Simulation summary

In experiments on unstrained NbN (phase not stated), the band gap is 0 eV (a metal, no gap). HSE06@PBE predicts that NbN [I41md, No. 109] (+2% biaxial strain in the (100) plane) has a theoretical band gap Eg of 0.94 eV.
PBEsol gives Sn3SSe2 [P-3m1, No. 164] a ρ_calc of 5.942 g/cm3, a mean nearest-neighbour distance of 2.928 Å, a unit cell dimension a of 4.162 Å, a lattice constant c of 10.17 Å and a mean distance d_avg of the 6 nearest atoms from the Sn site of 2.942 Å.
PBE predicts that InBaAs [P3m1, No. 156] has a lowest Γ-point phonon frequency excluding acoustic modes (imaginary reported as negative) of 87.18 cm⁻¹.
PET-MAD-S 1.6 (machine-learned potential) predicts that Ti6CN5 [P-3m1, No. 164] has a bulk modulus B0 of 252 GPa.